Q: What does r2SCAN give for the (0 1 0) surface plane of orthorhombic palladium monogermanide (7.1 Å film) (remark: doubtful: it includes the strain energy of another functional's geometry)?
A: The surface formation energy is 1.26 J/m².

Task: estimate the r2SCAN result for the (11-20) surface of VNbC2 (P-6m2) (9.1 Å film) (remark: doubtful: it includes the strain energy of another functional's geometry).
Answer: surface formation energy 2.99 J/m²

Q: What does PBE give for the (1 1 0) surface plane of Heusler Co2MnSi (Fm-3m, #225) (5.8 Å film) (remark: doubtful: it includes the strain energy of another functional's geometry)?
A: The surface formation energy is 2.31 J/m².

Task: estimate the PET-MAD-S 1.6 (machine-learned potential) result for the (0 1 0) surface plane of ordered Ga0.5Al0.5N (Pmc21, #26) (16.3 Å film).
Answer: surface formation energy 1.91 J/m²

Task: estimate the r2SCAN result for the (11-20) surface plane of B2NP (R3m, #160) (8.7 Å film) (remark: doubtful: it includes the strain energy of another functional's geometry).
Answer: surface formation energy 0.48 J/m²

Task: estimate the PBE result for the (11-20) surface plane of CoFe (P-6m2, #187) (6.2 Å film) (remark: doubtful).
Answer: surface formation energy 3.30 J/m²

Task: estimate the MACE-MPA-0 (machine-learned potential) result for the (100) surface of HfTiO4 (Pmma) (7.8 Å film).
Answer: surface formation energy 0.69 J/m²

Task: estimate the WC result for the (110) surface of Hf2RuNi (P4/mmm) (6.7 Å film) (remark: doubtful: it includes the strain energy of another functional's geometry).
Answer: surface formation energy 2.19 J/m²

Q: What does SevenNet-0 (machine-learned potential) give for the (10-11) surface plane of corundum-type indium sesquioxide (6.9 Å film)?
A: The surface formation energy is 0.75 J/m².

Q: What does PBE give for the (0 1 0) surface plane of ordered Sn0.5Si0.5O2 (Cmmm, #65) (9.7 Å film) (remark: doubtful: it includes the strain energy of another functional's geometry)?
A: The surface formation energy is 1.20 J/m².

Q: What does PBE give for the (100) surface of In2SbAs (P-4m2) (20.4 Å film)?
A: The surface formation energy is 0.38 J/m².

Q: What does r2SCAN give for the (1 0 0) surface plane of GaAl2N2As (I-4m2, #119) (8.4 Å film) (remark: doubtful: it includes the strain energy of another functional's geometry)?
A: The surface formation energy is 0.94 J/m².

Task: estimate the r2SCAN+rVV10 result for the (0 1 0) surface plane of ordered WSi1.5Ge0.5 (Amm2, #38) (9.1 Å film) (remark: doubtful: it includes the strain energy of another functional's geometry).
Answer: surface formation energy 2.53 J/m²

Task: estimate the LDA result for the (1 1 0) surface plane of chalcopyrite silver indium diselenide (I-42d, #122) (8.8 Å film).
Answer: surface formation energy 0.45 J/m²

Task: estimate the r2SCAN result for the (1 0 1) surface plane of MoCo (P4/mmm, #123) (8.5 Å film) (remark: doubtful: it includes the strain energy of another functional's geometry).
Answer: surface formation energy 2.88 J/m²

Q: What does r2SCAN give for the (1 0 0) surface plane of titanium orthosilicate (TiSiO4) (C2/m, #12) (4.4 Å film)?
A: The surface formation energy is 1.29 J/m².